Simulation summary

FePd (space group R-3m), (11-20) surface, 6.7 Å film; GGA-PBE; density of states within about 0.2 eV of the Fermi level 0.982 states/eV per atom; spin polarisation near the Fermi level -56.46 %; largest spin moment on one atom 2.990 μB
FeCoB (space group Ima2, #46), (0 1 0)-oriented surface, film thickness 7.5 Å; WC; density of states within about 0.2 eV of the Fermi level 0.852 states/eV per atom; spin polarisation near the Fermi level -43.50 %; largest spin moment on one atom 2.510 μB